Relaxed structures from a DFT study of these cases:
- a layer of atomic O on the Ru(10-11) surface; 4.5 O atoms/nm²
- subsurface interstitial O under the Ru(10-11) surface
- inward diffusion of O at the Ru(10-11) surface
- outward diffusion of O at the Ru(10-11) surface
- the transition state for diffusion of O into the Ru(10-11) surface

They can include metastable forms, forms that only their symmetry keeps from distorting, and reference structures, such as a clean host or a free molecule. Many lattices were held, and may come from another functional. Learned potentials proposed many of the starting structures, and made any amorphous part.

A slab (3 O and 60 Ru atoms), relaxed in rev-vdW-DF2 with the first 20 atoms held:
63
Lattice="8.3445 0 0 -2.6488 7.9129 0 0 0 24.1" pbc="T T F"
Ru 7.756 1.501 5.5
Ru 5.557 3.083 5.5
Ru 3.358 4.666 5.5
Ru 1.16 6.248 5.5
Ru -1.039 7.831 5.5
Ru 4.023 0.952 5.843
Ru 1.825 2.535 5.843
Ru -0.374 4.117 5.843
Ru 5.772 5.7 5.843
Ru 3.573 7.283 5.843
Ru 5.997 1.376 7.556
Ru 3.798 2.958 7.556
Ru 1.6 4.541 7.556
Ru -0.599 6.123 7.556
Ru 5.547 7.706 7.556
Ru 2.264 0.827 7.899
Ru 0.066 2.41 7.899
Ru 6.212 3.992 7.899
Ru 4.013 5.575 7.899
Ru 1.814 7.158 7.899
Ru 4.238 1.244 9.621
Ru 2.025 2.813 9.609
Ru -0.167 4.414 9.616
Ru 5.989 5.997 9.632
Ru 3.788 7.585 9.63
Ru 0.505 0.7 9.976
Ru 6.651 2.286 9.971
Ru 4.453 3.869 9.961
Ru 2.252 5.451 9.961
Ru 0.056 7.034 9.974
Ru 2.468 1.11 11.698
Ru 0.268 2.693 11.685
Ru 6.412 4.277 11.686
Ru 4.243 5.892 11.677
Ru 2.018 7.435 11.683
Ru 2.724 3.785 11.838
Ru 7.095 0.569 12.047
Ru 4.892 2.135 12.015
Ru 0.468 5.322 12.003
Ru -1.706 6.907 12.059
Ru 0.699 0.989 13.806
Ru 6.796 2.543 13.789
O 2.589 3.566 13.786
Ru 4.735 4.172 13.8
Ru 2.44 5.81 13.794
Ru 0.274 7.252 13.794
Ru 5.311 0.416 14.08
Ru -1.286 5.178 14.116
Ru 4.89 6.778 14.115
Ru 3.209 1.79 14.218
Ru 0.691 3.612 14.185
Ru 7.26 0.865 15.787
Ru 5.132 2.401 15.832
Ru 2.938 4.087 15.843
Ru 0.663 5.577 15.833
Ru -1.487 7.207 15.82
Ru -0.884 3.448 16.087
Ru 3.566 0.245 16.167
Ru 1.341 1.861 16.165
Ru 5.307 5.052 16.155
Ru 3.087 6.65 16.15
O 1.951 0.36 17.367
O 3.674 5.114 17.353
